First-principles data

r2SCAN+rVV10 with HSE06 band edges gives AlP(110) covered by hexagonal MoS₂(0001) a valence offset (film less substrate) of 0.604 eV and a conduction offset (film less substrate) of -0.215 eV.
DFT (r2SCAN) gives Pr₃NiTe [P2₁/m] a shear modulus of 22 GPa and a Young's modulus of 58 GPa.
r2SCAN+rVV10 gives a (110) slab of chalcopyrite ZnSiAs₂ an ionization energy of 5.4 eV.
r2SCAN+rVV10 with HSE06 band edges predicts that GaAs(110) covered by PbTe(110) has a valence offset (film less substrate) of -0.213 eV and a conduction offset (film less substrate) of -1.13 eV.
r2SCAN+rVV10 gives Pmn21 WTe2(001) on P63/mcm Hf5Si3(10-11) a work of separation of 1.24 J/m², a shortest distance across of 2.68 Å and a contact potential of 0.986 eV.
r2SCAN with hybrid band edges predicts that the interface between a-Al₀.₈B₀.₂O₀.₃₃N₀.₇₈ and GaN (remark: a learned potential made the glass; this method failed a lab check: barrier for electrons) has an electron barrier of 1.59 eV.
r2SCAN+rVV10 with HSE06 band edges gives MoSe₂(0001) covered by ZnSe(100), lattice match 2 a valence offset (film less substrate) of -0.0248 eV and a conduction offset (film less substrate) of 0.916 eV.
r2SCAN+rVV10 with HSE06 band edges predicts that I4/mcm CoSn2(101) on C2/c BiVO4(010) (remark: this method failed a lab check: a barrier's change between two metals on one substrate) has an electron barrier of 0.301 eV and a hole barrier of 2.84 eV.
r2SCAN+rVV10 predicts that WN(0001)/hexagonal MoS₂(0001), lattice match 2 has a shortest distance across of 2.39 Å and an interface dipole of 0.345 eV.
DFT (r2SCAN) predicts that Zn₃Al₂ [R3̄m] has a volume of 15 Å³/atom.
HSE06 with r2SCAN's spin-orbit shift gives monolayer PdS₂ stacked on monolayer MoSeS a calculated lower sheet's gap of 1.94 eV and a calculated upper sheet's gap of 2.21 eV.
r2SCAN+rVV10 with HSE06 band edges predicts that monolayer Bi₂Te₂S stacked on monolayer ZrNCl has an electron barrier from the lower sheet into the upper of -0.369 eV.